cubic Ag-Cu-Ni-Al compound AgCuNiAl in F$\bar{4}$3m, germanium incorporated on the aluminum sublattice (Ge$_{Al}$), on 1 of 8 sublattice sites; DFT-PBE; substitution energy E$_{sub}$: 0.91 eV
triclinic CHf$_{7}$N$_{7}$Zr in P1, sulfur incorporated on the nitrogen sublattice (S$_{N}$) (site 1 of 7), on 1 of 14 sublattice sites; PET-OMat-S (machine-learned potential); substitution energy E$_{sub}$: 2.20 eV
NiAs-type ScTe in P6$_{3}$/mmc, yttrium incorporated on the scandium sublattice (Y$_{Sc}$), doped at 1 in 18, biaxially strained by +1% in the (0001) plane; DFT-r2SCAN (remark: doubtful: it includes the strain energy of another functional's geometry); substitution energy E$_{sub}$: -0.24 eV
monoclinic AlAs$_{3}$Ga$_{3}$Sb in Pm, cadmium incorporated on the aluminum sublattice (Cd$_{Al}$), on 1 of 4 sublattice sites; DFT-PBEsol (remark: doubtful); substitution energy E$_{sub}$: 1.00 eV
Cd2HgS2Se in P3m1, In substituting for Hg, 1 in 4; DFT-r2SCAN (remark: doubtful); substitution energy E$_{sub}$: -0.49 eV
orthorhombic CNZr$_{2}$ in Pmmm, oxygen incorporated on the nitrogen sublattice (O$_{N}$), +3% (100) biaxial strain ({110} of the parent cubic lattice), 1 out of 8 replaced; DFT-r2SCAN; substitution energy E$_{sub}$: -1.76 eV
InGa2PAs2 in P3m1, Mg substituting for Ga (next to 1 As and 3 P), 1 in 8; PW91 (remark: doubtful: it includes the strain energy of another functional's geometry); substitution energy E$_{sub}$: -0.08 eV
orthorhombic BiI$_{2}$S$_{2}$Sb in Pmc2$_{1}$, tin incorporated on the bismuth sublattice (Sn$_{Bi}$), on 1 of 4 sublattice sites; PET-OMat-S+D3(BJ) (machine-learned potential); substitution energy E$_{sub}$: 0.12 eV
trigonal vanadium molybdenum nitride (VMo$_{3}$N$_{4}$) in P$\bar{3}$m1, titanium incorporated on the vanadium sublattice (Ti$_{V}$), on 1 of 4 sublattice sites; DFT-PBEsol; substitution energy E$_{sub}$: -1.03 eV
rhombohedral AlAsGaN in R3m, lead incorporated on the gallium sublattice (Pb$_{Ga}$), on 1 of 7 sublattice sites; PET-OMat-S (machine-learned potential); substitution energy E$_{sub}$: 2.65 eV
L12 Co$_{3}$Ta, niobium incorporated on the tantalum sublattice (Nb$_{Ta}$), on 1 of 8 sublattice sites; DFT-r2SCAN; substitution energy E$_{sub}$: 0.31 eV
trigonal lanthanum yttrium nitride (LaY$_{2}$N$_{3}$) in P$\bar{3}$m1, oxygen incorporated on the nitrogen sublattice (O$_{N}$) (next to 3 La and 3 Y), on 1 of 12 sublattice sites; DFT-PBE (remark: doubtful: it includes the strain energy of another functional's geometry); substitution energy E$_{sub}$: -3.64 eV
FeSi-type RuSi in P213, As substituting for Si, 1 in 16; rev-vdW-DF2 (remark: doubtful: it includes the strain energy of another functional's geometry); substitution energy E$_{sub}$: 1.45 eV
tetragonal copper antimonide (Cu$_{2}$Sb) in P4/nmm, lead incorporated on the antimony sublattice (Pb$_{Sb}$), on 1 of 8 sublattice sites; r2SCAN+SOC (remark: doubtful: it includes the strain energy of another functional's geometry); substitution energy E$_{sub}$: 0.43 eV
hexagonal tungsten molybdenum telluride (WMoTe$_{4}$) in P$\bar{6}$m2, selenium incorporated on the tellurium sublattice (Se$_{Te}$) (next to 3 W), on 1 of 16 sublattice sites; rVV10; substitution energy E$_{sub}$: -0.63 eV
trigonal tin germanide (SnGe$_{2}$) in P3m1, aluminum incorporated on the germanium sublattice (Al$_{Ge}$) (next to 4 Sn), on 1 of 16 sublattice sites; PET-OMat-S (machine-learned potential); substitution energy E$_{sub}$: 0.42 eV
trigonal C$_{6}$Si$_{5}$Sn in P3m1, antimony incorporated on the tin sublattice (Sb$_{Sn}$), on 1 of 4 sublattice sites; PBEsol+D3 (remark: doubtful: it includes the strain energy of another functional's geometry); substitution energy E$_{sub}$: 1.26 eV
S$_{3}$Sb$_{2}$, tin incorporated on the antimony sublattice (Sn$_{Sb}$) (3-fold site) in a sheet, on 1 of 12 sublattice sites; DFT-PBEsol; substitution energy E$_{sub}$: 0.17 eV
tetragonal Al$_{2}$AsP in P$\bar{4}$m2, zinc incorporated on the aluminum sublattice (Zn$_{Al}$) (next to 4 P), on 1 of 16 sublattice sites; DFT-PBE; substitution energy E$_{sub}$: 1.45 eV
TaNbC2 in P-6m2, Sb substituting for Nb, 1 in 8; MACE-MPA-0 (machine-learned potential); substitution energy E$_{sub}$: 4.70 eV
MgGaAlO4 in Imma, Cu substituting for Mg, 1 in 4; DFT-PBEsol; substitution energy E$_{sub}$: 5.19 eV
orthorhombic gold tin germanide (Au$_{6}$SnGe) in Pmm2, lead incorporated on the tin sublattice (Pb$_{Sn}$), on 1 of 4 sublattice sites; PBE+D3 (remark: doubtful: it includes the strain energy of another functional's geometry); substitution energy E$_{sub}$: 0.22 eV
triclinic Ge$_{4}$Si$_{3}$Sn in P1, carbon incorporated on the germanium sublattice (C$_{Ge}$) (site 1 of 4), on 1 of 16 sublattice sites; MS2 (remark: doubtful: it includes the strain energy of another functional's geometry); substitution energy E$_{sub}$: 1.97 eV
monoclinic H$_{2}$LiN in C2, zinc incorporated on the lithium sublattice (Zn$_{Li}$) (4-fold site), on 1 of 8 sublattice sites; DFT-r2SCAN (remark: doubtful: it includes the strain energy of another functional's geometry); substitution energy E$_{sub}$: 2.80 eV